DFT results

When a neutral Au monovacancy (site 6 of 7) in Au13Cu3 in Amm2 (supercell size: 32 atoms, chemical potential limit: Cu-rich) is calculated with r2SCAN, the defect formation enthalpy ΔHf is 0.56 eV.

When a neutral native Hf interstitial in Hf2Zr2SSe7 in P3m1 (pure-element reservoirs, 48-atom supercell) is calculated with r²SCAN+D3(BJ), the defect formation enthalpy ΔHf is -0.82 eV.

We ran r2SCAN on neutral interstitial H in Ti4Nb3Pt2 in P-3m1 (pure-element reservoirs, 36-atom supercell) and found that its defect formation enthalpy ΔHf is -0.30 eV.

We ran HSE06 on a neutral N interstitial in CaPtN in P42/mmc (24-atom cell, from the pure elements) (remark: doubtful: it includes the strain energy of another functional's geometry) and found that its defect formation enthalpy ΔHf is 2.66 eV.

When a neutral P-on-As antisite defect (next to 3 Ga and 1 In) in InGa2PAs2 in Cm (pure-element reservoirs, 36-atom supercell) is calculated with MACE-MPA-0 (machine-learned potential), the defect formation enthalpy ΔHf is -0.05 eV.

We ran r2SCAN on a neutral Mn-on-U antisite defect in UMnO4 in Imma (pure-element reservoirs, 24-atom supercell) and found that its defect formation enthalpy ΔHf is 7.04 eV.

When a neutral Ga vacancy in MgPd2Ga in P4/mmm (32-atom cell, from the pure elements) is calculated with PBEsol, the defect formation enthalpy ΔHf is 2.01 eV.

When a neutral Cu interstitial in SrZn2F6 in C2/m (36-atom cell, from the pure elements) is calculated with BEEF-vdW (remark: doubtful: it includes the strain energy of another functional's geometry), the defect formation enthalpy ΔHf is 3.58 eV.